Calculated properties

As2 Ba1 Ge1 (I-42d, no. 122), (110) surface plane, 7.9 Å thick film by hybrid DFT (HSE06) => electron affinity 2.5 eV
ordered Ba0.5Ca0.5Te2 (P4/nbm, no. 125), (100) surface plane, 6.9 Å thick film by N12 => electron affinity 3.5 eV
Br1 Rh1 Te1 (P21/m, no. 11), atomically thin sheet, 2L by rVV10 => electron affinity 5.6 eV
rubidium silver carbide (RbAgC2) (P4/mmm, no. 123), (110) surface plane, 9.5 Å thick film by hybrid DFT (HSE06) => electron affinity 2.0 eV
1T-HfSe2 (P-3m1), sheet, 4 layers by DFT (LDA) => electron affinity 5.4 eV
Cd1 Ge1 K2 Se4, (100)-oriented film, thickness ≈ 8 Å, indices referred to the ordered cell, S substituted for the outermost Se by DFT (LDA) => electron affinity 4.2 eV
P1 S2 Se1 Zn1 (C2/m, no. 12), atomically thin sheet, 1 monolayer by mTASK => electron affinity 2.7 eV
F2 I1 K1 O2 (Pca21, no. 29), (100) surface plane, 12.4 Å thick film by DFT-PBEsol => electron affinity 2.4 eV
chromium sulfide (CrS2) (R3m, no. 160), atomically thin sheet, 4L by DFT (LDA) (remark: doubtful) => electron affinity 5.2 eV
indium aluminum oxide (InAlO3), (100)-oriented film, ~10 Å thick, indexed on the ordered crystal's axes by hybrid DFT (HSE06) => electron affinity 4.4 eV
sodium copper zirconium telluride (NaCuZrTe3) (Pnma, no. 62), (100) surface plane, 14.7 Å thick film by r2SCAN+D3(BJ) => electron affinity 3.5 eV
As1 Cd1 Sb1 Sn1 (Cc, no. 9), (010) surface plane, 13.4 Å thick film by r2SCAN+D3(BJ)-ATM => electron affinity 4.3 eV
calcium silver sulfide (CaAg2S2) (P-3m1, no. 164), (11-20) surface plane, 8.3 Å thick film by DFT (r2SCAN) => electron affinity 3.5 eV
rubidium neodymium sulfide (RbNdS2) (R-3m, no. 166), (11-20) surface plane, 4.1 Å thick film by hybrid DFT (HSE06) => electron affinity 1.7 eV
mercury zinc sulfide (HgZn2S3), (11-20)-oriented film, ~8 Å thick, indexed on the ordered crystal's axes by PBEsol+D3(BJ) => electron affinity 4.3 eV
indium bismuth selenide (InBiSe2) (R3m, no. 160), (11-20) surface plane, 8.4 Å thick film by HSEsol => electron affinity 3.3 eV
LaRhAsF (P4/nmm), (101) surface, 3.6 Å film by DFT-PBEsol => electron affinity 3.5 eV
ordered Cd0.8Zn0.2S0.2Te0.8 (Imm2, no. 44), (100) surface plane, 4.4 Å thick film by DFT (r2SCAN) => electron affinity 3.5 eV
As1 Ca2 Ga1 Ge1 (P21/m, no. 11), (010) surface plane, 4.1 Å thick film by DFT (LDA) => electron affinity 2.7 eV
Pb4SnSe5 (C2/m), (100) surface, 6.2 Å film by DFT (r2SCAN) => electron affinity 3.9 eV
beta-BaZrF6, (110) surface plane, 15.8 Å thick film by hybrid DFT (HSE06) => electron affinity 1.3 eV
hexagonal LaH3O3 (P63/m), (0001) surface, 9.5 Å film by MS1 => electron affinity 1.1 eV
NaAuSe2 (P21/c), (010) surface, 12.5 Å film by DFT-PBEsol => electron affinity 4.5 eV
Sn5SSe4 (I4/mmm), (100) surface, 4.2 Å film by DFT (LDA) => electron affinity 4.0 eV
Li5CuO4, (100) film, about 10 Å thick (on the ordered crystal's own axes), with Na for the outermost Li by hybrid DFT (HSE06) => electron affinity 0.8 eV
WMoS2Te2, neutral W vacancy in a sheet, 36-atom cell by hybrid DFT (HSE06) (remark: doubtful) => electron affinity 4.2 eV
CsSrBi (P4/nmm), (101) surface, 9.6 Å film by hybrid DFT (HSE06) => electron affinity 1.7 eV
ordered Cs0.5K0.5CdP (P-3m1, no. 164), (11-20) surface plane, 8.8 Å thick film by HLE17 => electron affinity 2.8 eV
scheelite-type NaReO4, (001) surface plane, 8.7 Å thick film by DFT (r2SCAN) => electron affinity 4.6 eV
gold aluminum sulfide (AuAlS2) (P2/c, no. 13), (110) surface plane, 12.6 Å thick film by hybrid DFT (HSE06) => electron affinity 4.8 eV
Sb2 Se3 (P21/c, no. 14), atomically thin sheet, 2L by HSE06+D3(BJ) => electron affinity 4.1 eV; vs measured: Sb2 Se3 (Pnma): electron affinity = 4.15 eV
Pb4 S1 Se4 Sn1 (C2/m, no. 12), (010) surface plane, 8.5 Å thick film by DFT (r2SCAN) => electron affinity 3.4 eV